formula & symmetry & system & method & result \\
\hline
GdYPt2In & P42/mnm & - & DFT (r2SCAN) & maximum magnetic moment on an individual atom 7.05 μ_B; magnetization 0.76 T; Fermi-level spin polarization magnitude 1 %; energy gain of the FM state over the most stable alternative spin configuration 5 meV per magnetic atom \\
PbAg$_{2}$Te$_{2}$ & P$\bar{3}$m1 & - & r2SCAN+rVV10 & formation energy per atom -0.22 eV/atom \\
PtZnO$_{3}$ & R$\bar{3}$ & - & hybrid DFT (HSE06) & calculated direct gap E$_{g}$^dir 3.46 eV \\
caesium auride & Pnma & start: r²SCAN & G0W0 from r2SCAN & minimum direct G0W0 band gap (r2SCAN starting point) 1.45 eV; r2SCAN-based G0W0 direct–fundamental gap difference 0.00 eV \\